DFT results

β-Si₃N₄(0001) terminated with 6.0 Cl/nm² and 6.0 NH/nm², reaction N-H* + HfCl4 → N-HfCl3* + HCl, surface cell area 1.50 nm², p = 10 Pa; transition-state theory on ωB97M-V//r²SCAN+rVV10 (remark: r2SCAN+rVV10 missed its lab check on sticking probabilities; a lower path may exist; with estimated vibrations); lg(r_net / s⁻¹) per site, competing pathways excluded, T = 150 °C: -38.9; lg(r_net / s⁻¹) per site, competing pathways excluded, T = 250 °C: -31.5; lg(r_net / s⁻¹) per site, competing pathways excluded, T = 350 °C: -26.5; lg(r_net / s⁻¹) per site, competing pathways excluded, T = 450 °C: -22.9
Si(100)-(2×1) with H-Si-Si-H surface dimers (one H per dimer atom), reaction Si-H* + MoOCl4 → Si-Cl* + MoHOCl3, surface cell area 1.18 nm², p = 10 Pa; transition-state theory on r²SCAN+rVV10 (remark: this method missed its lab check on sticking probabilities; an electron probably moves on adsorption); lg(r_net / s⁻¹) per site, competing pathways excluded, T = 150 °C: -2.4; lg(r_net / s⁻¹) per site, competing pathways excluded, T = 250 °C: -2.1; lg(r_net / s⁻¹) per site, competing pathways excluded, T = 350 °C: -1.8; lg(r_net / s⁻¹) per site, competing pathways excluded, T = 450 °C: -1.6
amorphous HfO2 with 6.7 OH per nm², reaction [C2H2N3]* + HfCp(NMe2)3 → NMe2* + [C2H2N3]Hf(C5H5)(NMe2)2* (HfCp(NMe2)3 = (cyclopentadienyl)tris(dimethylamido)hafnium) at a full inhibitor layer of 1,2,4-triazole (bound by triazole + OH* → C2H2N3* + H2O; 4.2 per nm²), less one molecule per cell,, 1.19 nm² cell, gas at 10 Pa; transition-state theory on r²SCAN+rVV10 (remark: not checked against measurements; an unconfirmed saddle; one patch of a glass that a learned potential made; the product can fall back, so it assumes a further step that takes 1 s; with estimated vibrations); lg(r_net / s⁻¹) per site, competing pathways excluded, T = 150 °C: -12.7; lg(r_net / s⁻¹) per site, competing pathways excluded, T = 250 °C: -12.7; lg(r_net / s⁻¹) per site, competing pathways excluded, T = 350 °C: -13.7
W (110), bare, reaction [C5H7O2]* + Mo(C6H6)2 → [C5H7O2]Mo(C6H6)* + C6H6 at a full inhibitor layer of acetylacetone (enol) (bound by Hacac → C5H7O2* + ½ H2; 2.7 per nm²), surface cell area 1.48 nm², p = 10 Pa; transition-state theory on rev-vdW-DF2//r²SCAN+rVV10 (remark: not checked against measurements; a spectator ligand has slipped on or left its metal; a structure isn't fully relaxed; from a constrained structure, not a true saddle; with estimated vibrations); lg(r_net / s⁻¹) per site, competing pathways excluded, T = 150 °C: -18.2; lg(r_net / s⁻¹) per site, competing pathways excluded, T = 250 °C: -14.9; lg(r_net / s⁻¹) per site, competing pathways excluded, T = 350 °C: -12.5
clean (100)-oriented TiN surface, reaction ZrCl4 → ZrCl3* + Cl* at a full inhibitor layer of aniline (bound by aniline → C6H6N* + ½ H2; 4.5 per nm²), surface cell area 1.78 nm², p = 10 Pa; transition-state theory on optB88-vdW//r²SCAN+rVV10 (remark: not checked against measurements; from a constrained structure, not a true saddle; other bonds change too; the inhibitors move aside, over an unknown barrier; the product can fall back, so it assumes a further step that takes 1 s; the top may be a constrained point on the way into the layer; with estimated vibrations); lg(r_net / s⁻¹) per site, competing pathways excluded, T = 150 °C: -15.8; lg(r_net / s⁻¹) per site, competing pathways excluded, T = 250 °C: -15.0; lg(r_net / s⁻¹) per site, competing pathways excluded, T = 350 °C: -14.7
SiOCH model surface of methylated a-SiO₂ (2.8 Si-CH₃/nm², 1.4 OH/nm²), reaction PhPO3H2 → C6H6O3P* + H* (by O-H scission, opening one of the surface's Si-O bonds; PhPO3H2 = phenylphosphonic acid), surface cell area 1.45 nm², p = 10 Pa; transition-state theory on ωB97M-V//r²SCAN+rVV10 (remark: r2SCAN+rVV10 missed its lab check on sticking probabilities; a lower path may exist; one patch of a glass that a learned potential made; the product can fall back, so it assumes a further step that takes 1 s; the slab may have a lower form; with estimated vibrations); lg(r_net / s⁻¹) per site, competing pathways excluded, T = 150 °C: -10.4; lg(r_net / s⁻¹) per site, competing pathways excluded, T = 250 °C: -10.3; lg(r_net / s⁻¹) per site, competing pathways excluded, T = 350 °C: -11.2; lg(r_net / s⁻¹) per site, competing pathways excluded, T = 450 °C: -11.8
amorphous Ta₂O₅ with an OH density of 4.7 nm⁻², functionalized through Mo(cht)(CO)₃ → Mo(cht)(CO)₂* + CO, cht = cycloheptatriene, reaction Mo(cht)(CO)2* + H2 → Mo(cht)(CO)2(H2) (which leaves the surface), surface cell area 1.27 nm², p = 10 Pa; transition-state theory on ωB97M-V//r²SCAN+rVV10 (remark: not checked against measurements; one patch of a glass that a learned potential made; the slab has a lower form); lg(r_net / s⁻¹) per site, competing pathways excluded, T = 150 °C: -6.9; lg(r_net / s⁻¹) per site, competing pathways excluded, T = 250 °C: -4.0; lg(r_net / s⁻¹) per site, competing pathways excluded, T = 350 °C: -2.5; lg(r_net / s⁻¹) per site, competing pathways excluded, T = 450 °C: -1.5
amorphous WO3 with 4.1 OH per nm² (a model of tungsten's native oxide), reaction O-H* + Ru(chd)(CO)3 → O-Ru(CO)3(chd·H)* (Ru(chd)(CO)3 = tricarbonyl(1,3-cyclohexadiene)ruthenium), 1.46 nm² cell, gas at 10 Pa; transition-state theory on HSE06-D3(BJ)//r²SCAN+rVV10 (remark: r2SCAN+rVV10 missed its lab check on sticking probabilities; a higher saddle may lie on the way; one patch of a glass that a learned potential made; the product can fall back, so it assumes a further step that takes 1 s); lg(r_net / s⁻¹) per site, competing pathways excluded, T = 150 °C: -4.7; lg(r_net / s⁻¹) per site, competing pathways excluded, T = 250 °C: -6.7; lg(r_net / s⁻¹) per site, competing pathways excluded, T = 350 °C: -8.0; lg(r_net / s⁻¹) per site, competing pathways excluded, T = 450 °C: -8.9
bare Mo(110), reaction [C6H13S]* + MoO2Cl2 → Cl* + [C6H13S]MoO2Cl* at a full inhibitor layer of hexanethiol (bound by HexSH → C6H13S* + ½ H2; 5.9 per nm²), less one molecule per cell,, 1.54 nm² cell, gas at 10 Pa; transition-state theory on optB88-vdW//r²SCAN+rVV10 (remark: not checked against measurements; from a constrained structure, not a true saddle; other bonds change too; the adsorbed precursor is ionized, so this holds only at about one per cell; the reference layer relaxed to a lower form; the top may be a constrained point on the way into the layer; with estimated vibrations); lg(r_net / s⁻¹) per site, competing pathways excluded, T = 250 °C: -3.7; lg(r_net / s⁻¹) per site, competing pathways excluded, T = 400 °C: -2.9; lg(r_net / s⁻¹) per site, competing pathways excluded, T = 550 °C: -2.4
Cu (111), bare, reaction AlEt3 → AlEt2* + Et* (AlEt3 = triethylaluminium) at a full inhibitor layer of aniline (bound by aniline → C6H6N* + ½ H2; 5.4 per nm²), surface cell area 1.48 nm², p = 10 Pa; transition-state theory on rev-vdW-DF2//r²SCAN+rVV10 (remark: not checked against measurements; a structure isn't fully relaxed; a surface atom is drawn up, over an unknown barrier; an inhibitor lifts off the surface, over an unknown barrier; from a constrained structure, not a true saddle; includes a rearrangement of the surface; the final products' energy is unknown; the inhibitors move aside, over an unknown barrier; with estimated vibrations); lg(r_net / s⁻¹) per site, competing pathways excluded, T = 150 °C: -44.4; lg(r_net / s⁻¹) per site, competing pathways excluded, T = 250 °C: -36.3; lg(r_net / s⁻¹) per site, competing pathways excluded, T = 350 °C: -30.7
hydroxylated (0001) face of hexagonal La₂O₃ at an areal OH density of 10.0 nm⁻², reaction MoCl5 → MoCl4* + Cl* at a full inhibitor layer of aniline (bound by aniline + OH* → C6H6N* + H2O; 3.3 per nm²), surface cell area 1.20 nm², p = 10 Pa; transition-state theory on rev-vdW-DF2//r²SCAN+rVV10 (remark: not checked against measurements; a higher saddle may lie on the way; a surface atom is drawn up, over an unknown barrier; an unconfirmed saddle; other bonds change too; the adsorbed precursor is ionized, so this holds only at about one per cell; the inhibitors move aside, over an unknown barrier; the product can fall back, so it assumes a further step that takes 1 s; the slab has a lower form; the surface has many forms, and lower ones may exist; with estimated vibrations); lg(r_net / s⁻¹) per site, competing pathways excluded, T = 250 °C: -9.8; lg(r_net / s⁻¹) per site, competing pathways excluded, T = 400 °C: -10.7; lg(r_net / s⁻¹) per site, competing pathways excluded, T = 550 °C: -11.2
hydroxylated (0001) surface of wurtzite ZnO with 5.6 bridging OH groups per nm², reaction O-H* + MoF6 → O-MoF5* + HF (with that O pulled off the surface in the product's settled form), surface cell area 1.08 nm², p = 10 Pa; transition-state theory on r²SCAN+rVV10 (remark: this method missed its lab check on sticking probabilities; includes a rearrangement of the surface; the polar slab has an unscreened field; the saddle may be that of another motion); lg(r_net / s⁻¹) per site, competing pathways excluded, T = 150 °C: 2.6; lg(r_net / s⁻¹) per site, competing pathways excluded, T = 250 °C: 4.2; lg(r_net / s⁻¹) per site, competing pathways excluded, T = 350 °C: 4.2; lg(r_net / s⁻¹) per site, competing pathways excluded, T = 450 °C: 4.1
bare NiAl(110), reaction MoOCl4 → MoCl4* + O*, 0.92 nm² cell, gas at 10 Pa; transition-state theory on rev-vdW-DF2//r²SCAN+rVV10 (remark: this method missed its lab check on sticking probabilities; a higher saddle may lie on the way; the product can fall back, so it assumes a further step that takes 1 s); lg(r_net / s⁻¹) per site, competing pathways excluded, T = 150 °C: 1.2; lg(r_net / s⁻¹) per site, competing pathways excluded, T = 250 °C: 0.8; lg(r_net / s⁻¹) per site, competing pathways excluded, T = 350 °C: 0.6; lg(r_net / s⁻¹) per site, competing pathways excluded, T = 450 °C: 0.4
amorphous Al2O3 with 7.2 OH per nm², reaction C11H19O2* + H2 → Hthd + H* at a full inhibitor layer of 2,2,6,6-tetramethyl-3,5-heptanedione (enol) (bound by Hthd + OH* → C11H19O2* + H2O; 1.8 per nm²), 1.11 nm² cell, gas at 10 Pa; transition-state theory on optB88-vdW//r²SCAN+rVV10 (remark: r2SCAN+rVV10 missed its lab check on layers' densities and losses; a higher saddle may lie on the way; crowded by its periodic images; one patch of a glass that a learned potential made; the slab has a lower form); lg(r_net / s⁻¹) per site, competing pathways excluded, T = 150 °C: -25.4; lg(r_net / s⁻¹) per site, competing pathways excluded, T = 250 °C: -18.9; lg(r_net / s⁻¹) per site, competing pathways excluded, T = 350 °C: -14.6; lg(r_net / s⁻¹) per site, competing pathways excluded, T = 450 °C: -11.6
AlN(0001), with NH2 on three in four of the top Al atoms and NH3 on the rest, carrying the product of RuCpEt(CO)2 → Ru(C5H5)Et(CO)* + CO, reaction Ru(C5H5)Et(CO)* + H2 → RuHEt(CO)* + CpH, 1.00 nm² cell, gas at 10 Pa; transition-state theory on optB88-vdW//r²SCAN+rVV10 (remark: not checked against measurements; other bonds change too; the polar slab has an unscreened field; the precursor's own reaction is doubtful; with estimated vibrations); lg(r_net / s⁻¹) per site, competing pathways excluded, T = 150 °C: -8.0; lg(r_net / s⁻¹) per site, competing pathways excluded, T = 250 °C: -5.5; lg(r_net / s⁻¹) per site, competing pathways excluded, T = 350 °C: -4.0; lg(r_net / s⁻¹) per site, competing pathways excluded, T = 450 °C: -3.0
amorphous MoO₃ slab with a surface OH density of 4.1 per nm², modeling the native oxide on molybdenum, reaction Ru(tmm)(CO)3 → Ru(tmm)(CO)2* + CO (Ru(tmm)(CO)3 = tricarbonyl(trimethylenemethane)ruthenium) at a full inhibitor layer of (dimethylamino)trimethylsilane (bound by SiMe3(NMe2) + H* → SiC3H9* + C2H7N; 2.7 per nm²), less one molecule per cell,, surface cell area 1.46 nm², p = 10 Pa; transition-state theory on r²SCAN+rVV10 (remark: not checked against measurements; a structure isn't fully relaxed; from a constrained structure, not a true saddle; one patch of a glass that a learned potential made; with estimated vibrations); lg(r_net / s⁻¹) per site, competing pathways excluded, T = 250 °C: -10.4; lg(r_net / s⁻¹) per site, competing pathways excluded, T = 350 °C: -8.6
Ru (0001), bare, reaction Ru(acac)3 → C15H20O6Ru* + H* (by C-H scission; Ru(acac)3 = tris(acetylacetonato)ruthenium) at a full inhibitor layer of bis(dimethylamino)dimethylsilane (bound by SiMe2(NMe2)2 → SiC6H17N2* + ½ H2; 1.9 per nm²), less one molecule per cell,, surface cell area 1.57 nm², p = 10 Pa; transition-state theory on r²SCAN+rVV10 (remark: not checked against measurements; from a constrained structure, not a true saddle; the top may be a constrained point on the way into the layer; with estimated vibrations); lg(r_net / s⁻¹) per site, competing pathways excluded, T = 150 °C: 1.1; lg(r_net / s⁻¹) per site, competing pathways excluded, T = 250 °C: 0.2; lg(r_net / s⁻¹) per site, competing pathways excluded, T = 350 °C: -0.4
clean TiSi₂(001) with the C54 structure, reaction C4H7O* + H2O → butanal + OH* at a full inhibitor layer of butanal (bound by butanal → C4H7O* + H*; 3.8 per nm²), surface cell area 1.57 nm², p = 10 Pa; transition-state theory on optB88-vdW//r²SCAN+rVV10 (remark: r2SCAN+rVV10 missed its lab check on layers' densities and losses; the loss may only thin the layer; the saddle covers only part of the step; the slab has a lower form); lg(r_net / s⁻¹) per site, competing pathways excluded, T = 150 °C: -3.9; lg(r_net / s⁻¹) per site, competing pathways excluded, T = 250 °C: 0.3; lg(r_net / s⁻¹) per site, competing pathways excluded, T = 350 °C: 3.0; lg(r_net / s⁻¹) per site, competing pathways excluded, T = 450 °C: 3.9
uncovered cubic TaN(100) in a distorted form, reaction MoCl5 → MoCl4* + Cl*, surface cell area 1.54 nm², p = 10 Pa; transition-state theory on rev-vdW-DF2//r²SCAN+rVV10 (remark: this method missed its lab check on sticking probabilities; a structure isn't fully relaxed; from a constrained structure, not a true saddle; includes a rearrangement of the surface; its electronic state is in doubt; the ideal slab's distortion is peculiar to this cell; the product can fall back, so it assumes a further step that takes 1 s; with estimated vibrations); lg(r_net / s⁻¹) per site, competing pathways excluded, T = 150 °C: 4.2; lg(r_net / s⁻¹) per site, competing pathways excluded, T = 250 °C: 4.1; lg(r_net / s⁻¹) per site, competing pathways excluded, T = 350 °C: 3.9; lg(r_net / s⁻¹) per site, competing pathways excluded, T = 450 °C: 3.6
hydroxylated rutile SnO2(110), with 4.7 terminal OH and 4.7 bridging OH per nm², reaction O-[C3H9Si]* + Ru(EtCp)2 → O-Ru(EtCp)* + [C3H9Si]EtCp (Ru(EtCp)2 = bis(ethylcyclopentadienyl)ruthenium) at a full inhibitor layer of (dimethylamino)trimethylsilane (bound by SiMe3(NMe2) + H* → SiC3H9* + C2H7N; 2.3 per nm²), less one molecule per cell,, 1.29 nm² cell, gas at 10 Pa; transition-state theory on rev-vdW-DF2//r²SCAN+rVV10 (remark: not checked against measurements; a higher saddle may lie on the way; a product has no bond to the surface, and might desorb; from a constrained structure, not a true saddle; may be too low, as electrons probably enter the slab's coarsely sampled conduction band; other bonds change too; sensitive to the slab's thickness; the true top may be higher; with estimated vibrations); lg(r_net / s⁻¹) per site, competing pathways excluded, T = 150 °C: -42.2; lg(r_net / s⁻¹) per site, competing pathways excluded, T = 250 °C: -33.5; lg(r_net / s⁻¹) per site, competing pathways excluded, T = 350 °C: -27.6
a-InGaZnO₄ with a surface OH coverage of 6.9 per nm², reaction O-H* + Ru(PhEt)(Et-chd) → O-Ru(PhEt)(Et-chd·H)* (Ru(PhEt)(Et-chd) = (1-ethyl-1,4-cyclohexadiene)(ethylbenzene)ruthenium), surface cell area 1.16 nm², p = 10 Pa; transition-state theory on optB88-vdW//r²SCAN+rVV10 (remark: r2SCAN+rVV10 missed its lab check on sticking probabilities; a lower path may exist; crowded by its periodic images; one patch of a glass that a learned potential made; the product can fall back, so it assumes a further step that takes 1 s; the slab has a lower form); lg(r_net / s⁻¹) per site, competing pathways excluded, T = 150 °C: -4.1; lg(r_net / s⁻¹) per site, competing pathways excluded, T = 250 °C: -5.7; lg(r_net / s⁻¹) per site, competing pathways excluded, T = 350 °C: -7.4; lg(r_net / s⁻¹) per site, competing pathways excluded, T = 450 °C: -8.7
wurtzite CoO(0001) with 5.7 bridging OH per nm² (a model of native cobalt oxide), reaction C4H9S* → C4H8 + SH* at a full inhibitor layer of butanethiol (bound by BuSH + OH* → C4H9S* + H2O; 5.7 per nm²), supercell area of 1.40 nm²; transition-state theory on rev-vdW-DF2//r²SCAN+rVV10 (remark: r2SCAN+rVV10 missed its lab check on layers' densities and losses; a lower path may exist; a structure isn't fully relaxed; this method nearly closes the oxide's gap); lg(r_net / s⁻¹) per site, competing pathways excluded, T = 150 °C: -7.2; lg(r_net / s⁻¹) per site, competing pathways excluded, T = 250 °C: -3.2; lg(r_net / s⁻¹) per site, competing pathways excluded, T = 350 °C: -0.5; lg(r_net / s⁻¹) per site, competing pathways excluded, T = 450 °C: 1.5
NiSi(010) (bare, space group Pnma, shortest axis b), reaction Hf(NMe2)4 → Hf(NMe2)3* + NMe2* (Hf(NMe2)4 = tetrakis(dimethylamido)hafnium) at a full inhibitor layer of butanethiol (bound by BuSH → C4H9S* + H*; 4.4 per nm²), surface cell area 1.13 nm², p = 10 Pa; transition-state theory on r²SCAN+rVV10 (remark: not checked against measurements; crowded by its periodic images; from a constrained structure, not a true saddle; the final products' energy is unknown; the slab has a lower form; with estimated vibrations); lg(r_net / s⁻¹) per site, competing pathways excluded, T = 150 °C: -56.5; lg(r_net / s⁻¹) per site, competing pathways excluded, T = 250 °C: -47.0; lg(r_net / s⁻¹) per site, competing pathways excluded, T = 350 °C: -40.6
bare Co(0001), reaction Hf(NMe2)4 → C8H23HfN4* + H* (by C-H scission; Hf(NMe2)4 = tetrakis(dimethylamido)hafnium) at a full inhibitor layer of butylphosphonic acid (bound by BuPO3H2 → PC4H10O3* + ½ H2; 5.4 per nm²), 1.47 nm² cell, gas at 10 Pa; transition-state theory on optB88-vdW//r²SCAN+rVV10 (remark: not checked against measurements; a surface atom is drawn up, over an unknown barrier; from a constrained structure, not a true saddle; the final products' energy is unknown; with estimated vibrations); lg(r_net / s⁻¹) per site, competing pathways excluded, T = 150 °C: -76.2; lg(r_net / s⁻¹) per site, competing pathways excluded, T = 250 °C: -62.7; lg(r_net / s⁻¹) per site, competing pathways excluded, T = 350 °C: -53.5